(101)-oriented alpha-cristobalite SiO$_2$ with 4.9 Q3 Si-OH surface sites per nm², band of the bend of OH bonded to Si (mixed with the Si-O stretch of OH bonded to Si; one mode per cell) at the reacting site before the step O-HfCl3* + H2S → O-HfCl2(SH)* + HCl (earlier: HfCl4 binds at O-H and loses Cl as HCl), cell area 1.6 nm²
functional: rev-vdW-DF2
remark: such values missed their lab check in r2SCAN+rVV10
harmonic wavenumber: 895 cm-1

β-Si$_3$N$_4$(0001) with surface densities of 6.0 nm⁻² for NH$_2$ and 6.0 nm⁻² for NH, band of the rock of NH2 bonded to Hf and Si (mixed with the twist of NH2 bonded to Hf and Si; one mode per cell) at the reacting site after the step N-H* + Hf(OMe)4 → N-Hf(OMe)3* + MeOH, cell area 1.5 nm²
functional: r2SCAN+rVV10
remark: such values missed their lab check in r2SCAN+rVV10; the product may have lower forms; less sure, as it couples to atoms that were held
harmonic wavenumber: 862 cm-1

hydroxylated α-Al$_2$O$_3$(0001) surface with 15.3 bridging OH groups per nm², band of the symmetric Si-C stretch of CH3 bonded to Si (mixed with the skeletal bend at Al bonded to six O; one mode per cell) at the reacting site after the step O-H* + SiMe3Cl → O-SiMe3* + HCl, cell area 1.4 nm²
functional: rev-vdW-DF2
remark: such values missed their lab check in r2SCAN+rVV10; the product may have lower forms; less sure, as it couples to atoms that were held
harmonic wavenumber: 625 cm-1

hydroxylated monoclinic HfO$_2$($\bar{1}$11) with terminal and bridging OH densities of 2.3 and 2.3 nm⁻² respectively, band of the skeletal bend at Hf bonded to F and six O (mixed with the Hf-O stretch of OH bonded to two Hf; skeletal bend at OH bonded to two Hf; the 4th highest in wavenumber of 4 such; one mode per cell) at the reacting site after the step O-H* + WF6 → O-WF5* + HF, cell area 1.3 nm²
functional: rev-vdW-DF2
remark: such values missed their lab check in r2SCAN+rVV10; the product may have lower forms; less sure, as it couples to atoms that were held
harmonic wavenumber: 428 cm-1

4H-carborundum (space group P6$_3$mc, no. 186), N$_{\mathrm{i}}$–N$_{\mathrm{C}}$, 4H polytype, charge 0, Cs symmetry, local vibrational mode: the highest of 5, shared by the defect's N and N
functional: DFT-r2SCAN
harmonic wavenumber: 1227 cm-1
harmonic wavenumber (¹⁵N in place of ¹⁴N at both of the defect's N): 1186 cm-1

H/Si(110) (H-capped everywhere but the reacting site), band of the Si-H stretch of SiH bonded to two Cl and Si (one mode per cell) at the reacting site after the step SiH2Cl2(g) → SiHCl2* + H* (at two bonded surface atoms (bare Si and bare Si)), cell area 1.3 nm²
functional: DFT-PBEsol
remark: the product may have lower forms
harmonic wavenumber: 2165 cm-1

diamond-cubic Ge (space group Fd-3m), N on Ge's site next to Si on Ge's site, at the measured lattice, charge +1, C3v symmetry, local vibrational mode: the highest of 4, shared by the defect's N and Si
functional: RPBE
harmonic wavenumber (64-site cell, one k-point): 493 cm-1

AlN(10$\bar{1}$0) slab with a single H adsorbed on every top-layer N and a single NH$_2$ on every top-layer Al, band of the N-H stretch of weakly hydrogen-bonded NH bonded to three Al (6 modes per cell), cell area 0.9 nm²
functional: r2SCAN+rVV10
harmonic wavenumber (intensity-weighted mean): 3297 cm-1
harmonic wavenumber with D in place of H: 2408 cm-1

bare Ru(0001), band of the skeletal bend at N bonded to two C, Hf and Ru (the lower in wavenumber of 2 such; one mode per cell) at the reacting site after the step Hf(NMe2)4 → Hf(NMe2)3* + NMe2*, 1.0 nm² cell
functional: r2SCAN+rVV10
remark: such values missed their lab check in r2SCAN+rVV10; the product may have lower forms
harmonic wavenumber: 421 cm-1
harmonic wavenumber with D in place of H: 368 cm-1

anatase titanium(IV) oxide (space group I4$_1$/amd, no. 141), point defect H$_{\mathrm{i}}$, charge +1, Cs symmetry, local vibrational mode: the highest of 2, mainly a stretch of O-H
functional: HSE06 at r2SCAN's lattice
harmonic wavenumber: 3638 cm-1

hydroxylated cubic bixbyite In$_2$O$_3$(111) at a bridging OH coverage of 3.4 per nm², band of the bend of OH bonded to three In (the higher in wavenumber of 2 such; 3 modes per cell) at the reacting site before the step O-H* + HfCl4 → O-HfCl3* + HCl, cell area 1.8 nm²
functional: r2SCAN+rVV10
remark: such values missed their lab check in r2SCAN+rVV10
harmonic wavenumber (intensity-weighted mean): 644 cm-1
harmonic wavenumber with D in place of H: 489 cm-1

gaseous SiBr2I⁺, singlet, cation of: dibromoiodosilyl radical
functional: ωB97X-D3(BJ)
harmonic wavenumber (mode 1 of 6 in ascending order): 97 cm-1
harmonic wavenumber (mode 2 of 6 in ascending order): 108 cm-1
harmonic wavenumber (mode 3 of 6 in ascending order): 192 cm-1
harmonic wavenumber (mode 4 of 6 in ascending order): 254 cm-1
harmonic wavenumber (mode 5 of 6 in ascending order): 583 cm-1
harmonic wavenumber (mode 6 of 6 in ascending order): 612 cm-1

Si2N2O (space group Cmc21), C on N's site next to interstitial H, charge 0, C1 symmetry, local vibrational mode: the only one, mainly a stretch of C-H
functional: HSE06 at r2SCAN's lattice
harmonic wavenumber: 3011 cm-1

wurtzite ZnO (space group P63mc), Li on Zn's site next to N on O's site, charge -1, C3v symmetry, local vibrational mode: the 3rd highest of 4, degenerate, in a phonon gap
functional: DFT-r2SCAN
remark: its lab check passed, but had no case like this
harmonic wavenumber: 338 cm-1
harmonic wavenumber (¹⁵N in place of ¹⁴N at the defect's N): 333 cm-1
harmonic wavenumber (¹⁸O in place of ¹⁶O at an O 1.93 Å from the defect's Li): 332 cm-1

monoclinic zirconium(IV) oxide, point defect H$_{\mathrm{i}}$, charge +1, C1 symmetry, local vibrational mode: the 2nd highest of 2, a bend or wag of H across its bond to O
functional: HSE06 at r2SCAN's lattice
harmonic wavenumber: 961 cm-1

Si0.5Ge0.5(100)-(2×1), with one H on each dimer atom, loss peak (mostly the Si-H stretch of SiH bonded to two Ge and Si) in the infrared difference spectrum (after less before, reacting groups only, field normal to the surface, 20 cm-1 line width) of the step Si-H* + Hf(NMe2)4 → Si-Hf(NMe2)3* + HNMe2, 1.2 nm² cell
functional: r2SCAN+rVV10
remark: one random arrangement of the alloy; the product may have lower forms
harmonic wavenumber: 2161 cm-1